SrPb3Cu8O8 (P-1) was studied in r2SCAN+U, where its G-modulus equals 16 GPa and its Young modulus equals 45 GPa.
Within r2SCAN meta-GGA, HoScNi (Pnma) is found to have a G-modulus of 21 GPa and a Young modulus of 57 GPa.
Within r2SCAN meta-GGA, YThB5 (P21/c) is found to have a G-modulus of 114 GPa and a Young modulus of 270 GPa.
Within r2SCAN meta-GGA, KCu2Au3 (P6/mmm) is found to have a G-modulus of 33 GPa and a Young modulus of 87 GPa.
Pt4PbGe6P6 (R-3) was studied in DFT (PBEsol), where its G-modulus equals 73 GPa and its Young modulus equals 186 GPa.
LuAlMoO6 (Pna21) was studied in r2SCAN+U, where its G-modulus equals 109 GPa and its Young modulus equals 275 GPa.
Within r2SCAN meta-GGA, Sr4Ti5Si4O22 (C2/m) is found to have a G-modulus of 64 GPa and a Young modulus of 168 GPa.
La6Al6Sn36Sb11 (P-3m1) was studied in r2SCAN meta-GGA, where its G-modulus equals 26 GPa and its Young modulus equals 65 GPa.
Within r2SCAN meta-GGA, WMoB4 (Pmmn) is found to have a G-modulus of 257 GPa and a Young modulus of 605 GPa.
Within r2SCAN meta-GGA, MgIn6Te7 (R-3) is found to have a G-modulus of 19 GPa and a Young modulus of 50 GPa.
LiAgCdSnSe4 (I-4) was studied in r2SCAN meta-GGA, where its G-modulus equals 14 GPa and its Young modulus equals 37 GPa.
Sc6C2O2N (P-3m1) was studied in r2SCAN meta-GGA, where its G-modulus equals 77 GPa and its Young modulus equals 195 GPa.
Within r2SCAN meta-GGA, MgMn4S5 (R-3m) is found to have a G-modulus of 49 GPa and a Young modulus of 123 GPa.
Within r2SCAN meta-GGA, Sr3LaGe4O12 (Im-3m) is found to have a G-modulus of 118 GPa and a Young modulus of 293 GPa.
GeSi2O6 (C2) was studied in r2SCAN meta-GGA, where its G-modulus equals 38 GPa and its Young modulus equals 86 GPa.
Within DFT (PBEsol), Y9HgTaWMo4O32 (P2) is found to have a G-modulus of 48 GPa and a Young modulus of 129 GPa.
Within r2SCAN meta-GGA, AgIr3O8 (P2) is found to have a G-modulus of 74 GPa and a Young modulus of 198 GPa.
NaNbTe2 (P6_3/mmc) was studied in r2SCAN+rVV10, where its G-modulus equals 33 GPa and its Young modulus equals 82 GPa.
Within r2SCAN meta-GGA, Sr2Sn2V4WMoO22 (P1) is found to have a G-modulus of 34 GPa and a Young modulus of 85 GPa.
Within r2SCAN+rVV10, (NO)(BF4) (Pnma) is found to have a G-modulus of 8 GPa and a Young modulus of 22 GPa.
Within r2SCAN meta-GGA, Pd6PH2 (P4/mmm) is found to have a G-modulus of 51 GPa and a Young modulus of 138 GPa.
ZrSnO4 (Pmmm) was studied in r2SCAN meta-GGA, where its G-modulus equals 98 GPa and its Young modulus equals 253 GPa.
AlB4P4N (R3m) was studied in r2SCAN meta-GGA, where its G-modulus equals 152 GPa and its Young modulus equals 352 GPa.
Tb2Al (I4/mcm) was studied in DFT (PBEsol), where its G-modulus equals 19 GPa and its Young modulus equals 50 GPa.
Within DFT (PBEsol), BaSr2Nb4O8Te (P2_1/m) is found to have a G-modulus of 54 GPa and a Young modulus of 141 GPa.
Within r2SCAN+rVV10, OsAsS (Pbca) is found to have a G-modulus of 136 GPa and a Young modulus of 330 GPa.
Ba2MoO4 (I4/mmm) was studied in r2SCAN meta-GGA, where its G-modulus equals 59 GPa and its Young modulus equals 154 GPa.
Ca2Tc6Zn7 (P31m) was studied in r2SCAN meta-GGA, where its G-modulus equals 25 GPa and its Young modulus equals 70 GPa.
Within r2SCAN meta-GGA, Li2Ca3Sc4O8 (P-3m1) is found to have a G-modulus of 93 GPa and a Young modulus of 229 GPa.
Within r2SCAN meta-GGA, Ti4VN5 (I4/m) is found to have a G-modulus of 197 GPa and a Young modulus of 481 GPa.
B3N3H2 (P21/m) was studied in r2SCAN+rVV10, where its G-modulus equals 32 GPa and its Young modulus equals 81 GPa.
NaCa3Zr4N8 (R-3m) was studied in DFT (PBEsol), where its G-modulus equals 109 GPa and its Young modulus equals 268 GPa.